Simulation summary

* gas-phase dissociation tBuCOOH → (CH3)3CCO2 + H, parent molecule: pivalic acid: CCSD(T)//ωB97X-D3(BJ) (remark: not checked against measurements) bond dissociation energy at 0 K 4.64 eV
* the gas-phase dissociation MgH(NMe2) → Mg(NMe2) + H: PBE0-D3(BJ)//ωB97X-D3(BJ) (remark: not checked against measurements) bond dissociation energy at 0 K 2.77 eV
* reaction CS(g) → C(g) + S(g): ωB97M-V//ωB97X-D3(BJ) (remark: not checked against measurements) bond dissociation energy at 0 K 7.35 eV
* H atom loss from gaseous GeH₂Cl to form GeHCl: CCSD(T)//ωB97X-D3(BJ) (remark: not checked against measurements) bond dissociation energy at 0 K 1.91 eV
* the gas-phase dissociation B(NCO)3 → B(NCO)2 + NCO: PBE0-D3(BJ)//ωB97X-D3(BJ) (remark: not checked against measurements) bond dissociation energy at 0 K 5.54 eV
* gas-phase dissociation PMe2(NCO) → PMe(NCO) + CH3: ωB97M-V//ωB97X-D3(BJ) (remark: not checked against measurements) bond dissociation energy at 0 K 3.07 eV
* gas-phase dissociation Co(EtCp)2 → Co(EtCp) + EtCp: ωB97M-V//ωB97X-D3(BJ) (remark: not checked against measurements) bond dissociation energy at 0 K 3.64 eV
* gas-phase dissociation SiMe2(iPr) → SiMe(iPr) + CH3: CCSD(T)//ωB97X-D3(BJ) (remark: not checked against measurements) bond dissociation energy at 0 K 2.67 eV
* I atom loss from gaseous SnHI₃ to form SnHI₂: ωB97M-V//ωB97X-D3(BJ) (remark: not checked against measurements) bond dissociation energy at 0 K 2.40 eV
* gas-phase dissociation NbEtF4 → NbF4 + C2H5: r²SCAN-D4//ωB97X-D3(BJ) (remark: not checked against measurements) bond dissociation energy at 0 K 2.20 eV
* gas-phase dissociation La(OMe)2 → La(OMe) + OCH3: ωB97M-V//ωB97X-D3(BJ) (remark: not checked against measurements) bond dissociation energy at 0 K 4.53 eV
* gas-phase dissociation dmp → (CH3)2NCH2CHCH2 + H, parent molecule: 3-dimethylaminopropyl radical: ωB97M-V//ωB97X-D3(BJ) (remark: not checked against measurements) bond dissociation energy at 0 K 1.40 eV
* reaction Pb(OH)(g) → Pb(g) + OH(g): ωB97M-V//ωB97X-D3(BJ) (remark: not checked against measurements; an atom's spin-orbit lowering may be too small) bond dissociation energy at 0 K 2.83 eV
* gas-phase dissociation GaH3(OMe2) → GaH3 + Me2O: ωB97M-V//ωB97X-D3(BJ) (remark: not checked against measurements) bond dissociation energy at 0 K 0.63 eV
* the gas-phase dissociation CH3CF=CH2 → CH2=CF + CH3, parent molecule: 2-fluoropropene: r²SCAN-D4//ωB97X-D3(BJ) (remark: not checked against measurements) bond dissociation energy at 0 K 4.18 eV
* dissociation of gaseous FeH(CO)₃ into FeH(CO)₂ and CO: PBE0-D3(BJ)//ωB97X-D3(BJ) (remark: not checked against measurements; a ground state's spin is unsure) bond dissociation energy at 0 K 1.63 eV
* the gas-phase dissociation Mg(OH)(OEt) → Mg(OH) + OEt: B2GP-PLYP-D3(BJ)//ωB97X-D3(BJ) (remark: not checked against measurements; a structure keeps a stray imaginary mode) bond dissociation energy at 0 K 4.04 eV
* gas-phase dissociation ZnMe(dmp) → ZnMe + dmp, dmp: 3-dimethylaminopropyl: ωB97M-V//ωB97X-D3(BJ) (remark: not checked against measurements) bond dissociation energy at 0 K 3.34 eV
* Cl atom loss from gaseous InCl₂ to form InCl: CCSD(T)//ωB97X-D3(BJ) (remark: not checked against measurements) bond dissociation energy at 0 K 1.76 eV
* gas-phase dissociation SiMeBr3 → SiBr3 + CH3: CCSD(T)//ωB97X-D3(BJ) (remark: not checked against measurements) bond dissociation energy at 0 K 3.85 eV
* gas-phase dissociation HfCpCl → HfCp + Cl: r²SCAN-D4//ωB97X-D3(BJ) (remark: not checked against measurements; a ground state's spin is unsure) bond dissociation energy at 0 K 5.58 eV
* Br atom loss from gaseous GaFBr to form GaF: CCSD(T)//ωB97X-D3(BJ) (remark: not checked against measurements) bond dissociation energy at 0 K 1.26 eV
* the gas-phase dissociation Zr(O)H2 → Zr(O)H + H: r²SCAN-D4//ωB97X-D3(BJ) (remark: not checked against measurements) bond dissociation energy at 0 K 2.85 eV
* Cl atom loss from gaseous CH₂ClCH₂Cl to form CH₂ClCH₂, parent molecule: 1,2-dichloroethane: B2GP-PLYP-D3(BJ)//ωB97X-D3(BJ) (remark: not checked against measurements) bond dissociation energy at 0 K 3.45 eV
* the gas-phase dissociation TiHCl2 → TiCl2 + H: r²SCAN-D4//ωB97X-D3(BJ) (remark: not checked against measurements) bond dissociation energy at 0 K 2.50 eV
* gas-phase dissociation GeMe3(OtBu) → GeMe2(OtBu) + CH3: PBE0-D3(BJ)//ωB97X-D3(BJ) (remark: not checked against measurements) bond dissociation energy at 0 K 3.27 eV
* F atom loss from gaseous GeF(NH₂)₂ to form Ge(NH₂)₂: CCSD(T)//ωB97X-D3(BJ) (remark: not checked against measurements) bond dissociation energy at 0 K 3.27 eV
* gas-phase dissociation SiI(OMe)3 → SiI(OMe)2 + OCH3: ωB97M-V//ωB97X-D3(BJ) (remark: not checked against measurements) bond dissociation energy at 0 K 5.12 eV
* gas-phase dissociation Ru(Me-amd)2(CO) → Ru(Me-amd)(CO) + Me-amd, Me-amd: N,N'-dimethylacetamidinato: PBE0-D3(BJ)//ωB97X-D3(BJ) (remark: not checked against measurements) bond dissociation energy at 0 K 3.52 eV
* Cl atom loss from gaseous ZrH₂Cl₂ to form ZrH₂Cl: CCSD(T)//ωB97X-D3(BJ) (remark: not checked against measurements; a structure keeps a stray imaginary mode) bond dissociation energy at 0 K 5.22 eV
* dissociation of gaseous IrI(CO)₃ into IrI(CO)₂ and CO: CCSD(T)//ωB97X-D3(BJ) (remark: not checked against measurements) bond dissociation energy at 0 K 1.51 eV
* the gas-phase dissociation ZnMe(OAc) → Zn(OAc) + CH3: PBE0-D3(BJ)//ωB97X-D3(BJ) (remark: not checked against measurements) bond dissociation energy at 0 K 3.04 eV